{"formula": "Mg2CdZnSeS3", "sg": "Cm, No. 8", "xc": "PBEsol+D3", "computed band gap [eV]": 1.97}
{"formula": "ScPt6In", "sg": "P4/mmm", "xc": "PBEsol", "remark": "without LO-TO splitting", "highest zone-center phonon [cm⁻¹]": 259}
{"formula": "Pb5C4Ge", "sg": "I-4m2", "case": "+0.5% biaxial strain in the (001) plane", "xc": "PET-OMat-S (machine-learned potential)", "energy relative to the unstrained cell [meV/atom]": 0.322, "mean in-plane stress, positive in tension [GPa]": 0.472}
{"formula": "CsRbV2N4", "sg": "F-43m, No. 216", "xc": "PBEsol+SOC", "remark": "doubtful", "hole mass (harmonic mean over directions) [m_e]": 0.254}
{"formula": "Hg4S2SeTe", "sg": "Cm, No. 8", "xc": "PBEsol", "mean distance from the Hg site to its 6 nearest neighbours [Å]": 2.866}
{"formula": "rutile SnO2", "sg": "P42/mnm", "xc": "HSE12", "computed smallest direct gap [eV]": 3.375, "experimental value": "band gap = 3.54 eV (tetragonal, 300 K)"}
{"formula": "L12 Pt3In", "sg": "Pm-3m, No. 221", "xc": "BEEF-vdW", "formation energy [eV per atom]": -0.36}
{"formula": "La2ScZn", "sg": "P4mm, No. 99", "xc": "N12", "resistivity times mean free path, ρλ (in the basal plane) [10⁻¹⁶ Ω m²]": 11.27, "resistivity times mean free path, ρλ (along c) [10⁻¹⁶ Ω m²]": 16.43}
{"formula": "W2IrNi", "sg": "Pmmm", "xc": "r2SCAN+rVV10", "density of states within about 0.4 eV of the Fermi level [states/eV per atom]": 0.630}
{"formula": "VGe2 (vanadium digermanide)", "sg": "I4/mmm, No. 139", "xc": "RPA@r2SCAN", "formation energy [eV per atom]": -0.12}
{"formula": "Na4HgSb2", "sg": "R-3m, No. 166", "xc": "PBEsol", "remark": "doubtful", "mean electronic relative permittivity": 7.511, "long-wavelength refractive index (mean over directions)": 2.741}
{"formula": "Sc2SnGeO7", "sg": "Cm, No. 8", "xc": "HSE06", "computed smallest direct gap [eV]": 5.503}
{"formula": "Mg2Cd3S3Te2", "sg": "R3m", "xc": "LDA", "remark": "doubtful: it includes the strain energy of another functional's geometry", "formation energy [eV per atom]": -0.73}
{"formula": "BeCd2Te3", "sg": "P3m1", "case": "-2.4% biaxial strain in the (0001) plane", "xc": "DD-r2SCANH+SOC", "computed band gap [eV]": 1.78}
{"formula": "InGaAl2SbAs3", "sg": "Cm, No. 8", "xc": "PET-OMat-S (machine-learned potential)", "formation energy [eV per atom]": -0.28}
{"formula": "SrZnO2 (strontium zinc oxide)", "sg": "R-3m, No. 166", "case": "+1.2% (0001) biaxial strain", "xc": "rigid-ion Morse (force field)", "remark": "doubtful: it relaxed to a cell whose proportions differ from the given one's by over 8%", "energy relative to the unstrained cell [meV/atom]": 1.094, "mean in-plane stress, positive in tension [GPa]": 0.734}